InGaZnO4 (R3m, no. 160), -1.5% biaxial strain in the (11-20) plane; DFT (PBEsol); conduction-band effective mass: 0.19 mₑ [measured: unstrained InGaZnO4 (amorphous): electron mass = 0.34 m_e]
SrH2F4 (Fddd); EV93; conduction-band effective mass: 0.58 mₑ
YIrH6 (R-3m); r2SCAN meta-GGA (remark: doubtful); conduction-band effective mass: 0.65 mₑ
C12H24N2S2 (P-1, no. 2); rVV10; conduction-band effective mass: 3.44 mₑ
Na2Ga2SeTe3 (Fmm2, no. 42), -1.2% biaxial strain in the (010) plane; DFT (PBEsol); conduction-band effective mass: 0.22 mₑ
C12H16Cl4N2O6Pt (P-1, no. 2), at 4 GPa; DFT-LDA; conduction-band effective mass: 1.12 mₑ
C4H8N10O8 (P-1, no. 2), at 1.5 GPa; rVV10 (remark: doubtful); conduction-band effective mass: 4.47 mₑ
CsRb3P2Br10 (Pmm2, no. 25), at 1.5 GPa; r2SCAN+D3(BJ) (remark: doubtful); conduction-band effective mass: 0.54 mₑ